First-principles data

A freestanding (001) thin film (t = 1.14 nm) of TaP in I4_1md (8 atomic layers, unlike faces with the top one Ta-terminated, with 9 F atoms/nm² adsorbed in an ordered layer on the top face, 300 K, current along the more conductive in-plane <100> axis) was studied in RPBE on rescaled r²SCAN geometries (remark: not checked against measurements), where its Sharvin conductance per unit width with EF shifted by -0.2 eV equals 8.97 G₀/nm, its Sharvin conductance per unit width with EF shifted by -0.1 eV equals 7.86 G₀/nm, its Sharvin conductance per unit width with EF shifted by +0.1 eV equals 6.10 G₀/nm and its Sharvin conductance per unit width with EF shifted by +0.2 eV equals 4.03 G₀/nm.
Within optB86b-vdW on r²SCAN geometries, Be on W's site in WC in P-6m2 (remark: not checked against measurements; may not be converged with the cell's size) is found to have a Be impurity formation energy, referenced to bulk Be and bulk W of 4.57 eV.
diffusion of the pair of substitutional Mg and a vacancy on Ni sites along the Σ5 (310)[001] symmetric tilt grain boundary in CsCl-type NiAl was studied in RPBE (remark: not checked against measurements), where its defect segregation energy, E_seg, from the NiAl bulk to the boundary (negative for attraction) equals -1.94 eV.
Migration of the Sb interstitial in MoSi2 in I4/mmm was studied in RPBE on r²SCAN geometries (remark: not checked against measurements; may not be converged with the cell's size), where its dissolution energy of Sb at the rate-limiting saddle point (reference: bulk antimony) equals 9.98 eV.
A Ga atom (neighbours O at 1.89, 1.90, 1.92, 2.04 and 2.08 Å; nearest metal Ga at 2.88 Å; 5.21 Å from the defect) at an O vacancy holding one H (charge 0; as H on metal; the missing O was bonded to 1 In and 2 Ga; nearest metals Ga at 1.7 Å, In at 2.2 Å, Ga at 2.8 Å, Ga at 2.8 Å and Ga at 3.3 Å) in amorphous In-Ga-Zn oxide (In:Ga:Zn = 1:3:2) was studied in r²SCAN (remark: a learned potential made the glass; this form is never the stable one in HSE06), where its l = 0 component of the spin population in the atom's PAW augmentation sphere equals 0.003 electrons, its np↑ − np↓ within the atomic PAW sphere equals 0.006 electrons and its on-site d spin population (PAW sphere) equals 0.006 electrons.
Within HSE06, the Ir interstitial (Ir_i) in quartz (SiO2) in P3_221 (charge +2, spin 1/2, about C1 symmetry, nucleus: O with 2 Si at 1.61 to 1.62 Å, 3.5 Å from the atom with the most spin) is found to have a ¹⁷O isotropic hyperfine coupling constant of -1.55 MHz, a ¹⁷O anisotropic hfi parameter (A∥ − a)/2 of -0.98 MHz, a CQ(¹⁷O) of -5.37 MHz, a η of 0.10, a net unpaired spin inside the atomic Voronoi polyhedron of 0.009 electrons and a Np↑ − Np↓ in the atom's PAW sphere of 0.003 electrons.
a free-standing (0001)-cut membrane of corundum-structured Al2O3 (R-3c) comprising 7 cationic layers (indexed on a 4.8 × 4.8 × 13.0 Å cell, 2×2 cell, bare, doped with 2 Mg for Al and 1 O vacancy per 78 Å² cell, dopants in the middle layers) was studied in r²SCAN+rVV10 (remark: not checked against measurements), where its average effective coordination number of Mg equals 4.8, its average Mg–ligand distance in the first coordination shell equals 1.965 Å, its mean net atomic charge of Mg from Bader analysis equals 1.65 e, its min. Mg–Mg pair distance equals 3.44 Å, its minimum Mg–oxygen vacancy separation equals 1.99 Å and its mean per-bond change in bond vector at large distances from the dopants equals 0.01 Å.
a single Ni_N substitution 0.8 Å below the N-terminated (10-11) surface of ε-TaN (Ni relaxes off the site) was studied in rev-vdW-DF2 (remark: this method missed its lab check on pure metals), where its substitution energy (Ni taken from ferromagnetic solid Ni, N returned to gaseous NH3 minus 3/2 H2) equals 1.86 eV and its segregation energy ΔE_seg referenced to a like site 4.8 Å beneath the surface (negative values favour this site) equals -3.74 eV.
Interstitial Li in HfZrO4 in P21 (an ordered alloy) was studied in r²SCAN with HSE06 band edges (remark: the carriers may be the host's own; a lower state may be missing; a further charge may be stable), where its highest stable charge q equals 1 e and its lower limit of the stable charge states equals 0.00 e.
a freestanding ZrO2 membrane with (001) faces and 8 cation layers, derived from the polar oIII polymorph (Pca2_1) (polar axis c, with 2 H2O taken up on each face per 27 Å² cell, faces named by its polarization as cut) was studied in r²SCAN+rVV10 (remark: not checked against measurements; the film left that phase as it relaxed, and what it became depends on the search), where its slab energy in excess of the bulk crystal and free H2O at 0 K, divided by the total area of both surfaces equals -0.128 J/m2 and its energy with respect to the bulk monoclinic (P21/c) phase and isolated H2O at 0 K equals 8.1 meV per cation.
An O atom (of a hydroxyl; neighbours Ga at 1.92 Å (which has 5 O), Zn at 2.00 Å (4 O), In at 2.35 Å (6 O); H at 1.008 Å; 1.01 Å from the defect) at interstitial H (charge +1; as a hydroxyl; nearest metals Zn at 2.4 Å, Ga at 2.4 Å, Zn at 2.6 Å, In at 2.7 Å and Ga at 2.8 Å) in amorphous InGaZnO_x (In/Ga/Zn molar ratio 1/1/4) (1 eV broadening, energy scale calibrated to ZnO's measured peak) was studied in r²SCAN with half a core hole (remark: such values missed their lab check; a learned potential made the glass; includes a lasting rearrangement of the glass), where its oxygen K-edge XAS onset (0.25 Mb cross-section threshold) equals 534.07 eV, its centroid energy of the O K-edge absorption spectrum between 528 and 548 eV equals 540.29 eV, its O K-edge XAS peak position (1st of 3 peaks) equals 537.1 eV, its energy position of oxygen K-edge XANES peak 2 of 3 equals 540.3 eV and its O K-edge XAS peak energy E_peak (3rd of 3) equals 546.2 eV.
Within r²SCAN, an O atom (bonded to 3 In and 1 Ga; 2.82 Å from the defect) at an O vacancy (charge +2; the missing O was bonded to 4 In; nearest metals In at 2.3 Å, In at 2.4 Å, In at 2.6 Å, In at 2.7 Å and Ga at 3.3 Å) in amorphous InGaZnO_x (In/Ga/Zn molar ratio 3/2/1) (remark: not checked against measurements; a learned potential made the glass; the structure isn't a minimum in HSE06; without the cell's charged background, about 0.2 eV higher per unit of positive charge; with the core hole its sign may differ) is found to have an O 1s binding energy shift without final-state effects, relative to the O average in the defect-free film of 0.53 eV and an initial-state O 1s core-level binding energy shift relative to the same atom in the defect-free structure of 0.25 eV.
Within r²SCAN, Mg→Al substitution (Mg in place of Al) at the Σ3 (111)[1-10] symmetric tilt GB in CsCl-structure RhAl (one solute atom per 0.61 nm²) (remark: not checked against measurements) is found to have an energy change on moving the solute from a substitutional site in bulk RhAl to the most stable segregation site of 0.10 eV.
Within TASK on r²SCAN geometries, Cl-doped wurtzite CdSe (P6₃mc) with Cl on 1.39% of the Se sites (2.4×10²⁰ cm⁻³) (periodic array of neutral dopants, at the undoped r2SCAN+rVV10 lattice, no spin-orbit coupling) (remark: not checked against measurements) is found to have an rms electron–impurity matrix element times supercell volume at momentum transfer 0.30 Å⁻¹, 0.56 eV from the band edge of 160 eV Å³.
Si–O bond cleavage in Si(OH)2F-OSiH3 (a cluster model of SiO2) by H3PO4 in aqueous solution (2 further explicit waters, etchant at 1 mol/L, associative path) was studied in PBE0-D3(BJ)/SMD//B3LYP-D4 (remark: this method missed its lab check; the change with temperature is unreliable), where its log10 of the pseudo-first-order Eyring rate constant per bond in s⁻¹ at 80 °C and 1 mol/L etchant equals 3.6 and its log10 of the pseudo-first-order Eyring rate constant per bond in s⁻¹ at 160 °C and 1 mol/L etchant equals 3.4.
Zr–N bond cleavage in Zr(OH)3-NH2 (a cluster model of the oxidized zirconium nitride surface) by F⁻ in aqueous solution (3 further explicit waters, etchant at 1 mol/L, a path on which the metal first binds the new group) was studied in ωB97M-V/C-PCM//B3LYP-D4 (remark: this method missed its lab check; the metal has fewer neighbors than in many solids, so may react far more easily than its film; the metal may hold too few waters; ωB97M-V's barriers on metals are below measured ones), where its Gibbs free energy of activation ΔG‡ at 25 °C for the greatest climb from the reactants or any previously reached minimum equals 46.8 kJ mol⁻¹ and its log10 of the pseudo-first-order Eyring rate constant per bond in s⁻¹ at 25 °C and 1 mol/L etchant equals 4.6.